Computed values

Crystal; System; Theory; Remark; Result
amorphous InGaZnO4 with an amorphous HfO2 overlayer; "O atom (bonded to 1 Ga at 1.86 Å and 2 Hf at 2.02 to 2.13 Å; 0.7 Å into the amorphous HfO2 from the interface) in a stack"; HSE06 ΔSCF; "atoms' shifts narrowly missed their lab check; one small model of the interface"; core-level O 1s binding-energy shift (relative to the mean line inside the amorphous HfO2) 1.08 eV
bare MgO(100); "surface Mg atom (bonded to H and 5 O; level with the adsorbate-free surface's top heavy atom) beside intact adsorbed SiH2(NEt2)2, coverage 0.57 per nm²"; HSE06 ΔSCF on r2SCAN+rVV10 geometries; its lab check passed, but had no case like this; core-level Mg 2p3/2 binding-energy shift (relative to the substrate's own line) 0.59 eV